Computed values

r²SCAN gives the (010) surface of SnPtO4 (Cmmm) (9.9 Å film) a mean nearest-neighbour (NN) spacing of 2.010 angstrom, a height difference between the highest and lowest nuclei in the film of 9.104 angstrom and a shortest interatomic distance of 1.984 angstrom.

GGA-PBEsol predicts that the (100) surface of BaCoTe2O8 (C2/m) (4.2 Å film) has a maximum atom-resolved spin moment of 0.490 μ_B.

TM gives a neutral Sn-site vacancy (6-fold site) in Mn₃Sn₂S₂ (R3̄m, rhombohedral) (28-atom cell, from the pure elements) (remark: doubtful: it includes the strain energy of another functional's geometry) a formation energy E_f of 3.1 eV.

optB86b-vdW+U predicts that α-quartz germanium dioxide (P3₁21, trigonal) has a theoretical max. energy gap near EF of 3.569 eV and a theoretical E_LUMO − E_HOMO of 3.569 eV. Measurements on it find a band gap of 6.6 eV (hexagonal, quartz type).

PET-MAD-S 1.6 (machine-learned potential) predicts that Fr2GeAs2 (Ibam) (remark: without LO-TO splitting) has a highest-frequency Γ mode without LO–TO splitting of 261 cm-1.

GGA-PBEsol predicts that Si-site Sn in Be₂Si₂P₃As (C2, monoclinic) (1 in 16) has a substitutional energy of 0.7 eV.

HSE predicts that neutral interstitial H in ordered Mg₀.₅Zn₀.₅O (Pmc2₁, orthorhombic) (32-atom cell, from the pure elements) (remark: doubtful: it includes the strain energy of another functional's geometry) has a formation energy E_f of 2.2 eV.

HISS gives the (010) surface of BeZnTe2 (Cm) (10.3 Å film) (remark: doubtful: it includes the strain energy of another functional's geometry) a specific surface energy of 0.4 J/m^2.

AM05 predicts that P substituting for O (site 3 of 4) in Ba2ZnO3 (C2/c) (1 in 12) has a net spin magnetic moment per cell of 1 μ_B and a maximum atom-resolved spin moment of 0.589 μ_B.

r²SCAN predicts that Y₂ScAg (110) (P4/mmm, tetragonal) (7.4 Å film) has a specific surface energy of 1.0 J/m^2.

HSEsol predicts that a (11-20) film of ScPdSi (about 11 Å thick (on the ordered crystal's own axes), with Au for the outermost Pd) has a workfunction of 4.6 eV.

HSE12 gives ScPdIn₂ (110) (C2/m, monoclinic) (6.7 Å film) a workfunction of 4.0 eV.